First-principles data

Calculations on CoPd2Fe in P2/m with DFT-PBEsol yield a D(E) averaged from about 0.2 eV below to about 0.2 eV above EF of 0.955 states/eV per atom, an average electron speed at the Fermi level of 3.164 10⁵ m/s, a spin polarization near the Fermi level of -70.84 %, a maximum atom-resolved spin moment of 2.947 μB, an intraband plasma frequency ωp (isotropic average) of 6.165 eV and an orientationally averaged ρλ figure of merit of 7.689 10⁻¹⁶ Ω m².

Calculations on monoclinic AgCu3Pt2 in Pm with DFT-PBEsol yield a D(E) averaged from about 0.2 eV below to about 0.2 eV above EF of 0.360 states/eV per atom.

Calculations on Cu3Ag3Sn2 in Pm with DFT-PBEsol (remark: doubtful) yield a D(E) averaged from about 0.2 eV below to about 0.2 eV above EF of 0.373 states/eV per atom.

With rev-vdW-DF2, we obtain for hexagonal MoNbPt6 in P-6m2 a D(E) averaged from about 0.2 eV below to about 0.2 eV above EF of 0.617 states/eV per atom.

With AM05+SOC, we obtain for tetrataenite (FeNi) a D(E) averaged from about 0.2 eV below to about 0.2 eV above EF of 0.643 states/eV per atom, an average electron speed at the Fermi level of 4.379 10⁵ m/s and a maximum atom-resolved spin moment of 2.579 μB. When Fe0.5Ni0.5 (alloy, Fm-3m) is measured, the ordered moment is 2.6 μB (for Fe, neutron diffraction and magnetometry).

Calculations on NiAs-type molybdenum mononitride (P = 2.5 GPa) with DFT-PBE yield a D(E) averaged from about 0.2 eV below to about 0.2 eV above EF of 0.480 states/eV per atom and an average electron speed at the Fermi level of 6.803 10⁵ m/s.

Calculations on Cu2CdSnO4 in P-3m1 (-3% uniaxial strain along [1-100]) with DFT-PBEsol (remark: doubtful) yield a D(E) averaged from about 0.2 eV below to about 0.2 eV above EF of 0.421 states/eV per atom.

Calculations on cubic C3NSc4 in Pm-3m with DFT-PBEsol yield a D(E) averaged from about 0.2 eV below to about 0.2 eV above EF of 0.585 states/eV per atom.

With DFT-PBE, we obtain for hexagonal iron palladium in P-6m2 a D(E) averaged from about 0.2 eV below to about 0.2 eV above EF of 0.876 states/eV per atom, an average electron speed at the Fermi level of 3.483 10⁵ m/s, a spin polarization near the Fermi level of -68.59 % and a maximum atom-resolved spin moment of 2.871 μB. Measurements on FePd (CuAuI type, P4/mmm) find an ordered moment of 2.85 μB (for Fe).

Calculations on monoclinic Pb3Si3Sn2 in Pm (P = 3 GPa) with PW91 yield a D(E) averaged from about 0.2 eV below to about 0.2 eV above EF of 0.378 states/eV per atom.

Calculations on hexagonal niobium-tin in P63/mmc with DFT-PBEsol yield a D(E) averaged from about 0.2 eV below to about 0.2 eV above EF of 1.214 states/eV per atom.

With LDA (VWN), we obtain for TiIrO4 in Cmmm (+1.5% uniaxial strain along [001]) a D(E) averaged from about 0.2 eV below to about 0.2 eV above EF of 0.371 states/eV per atom.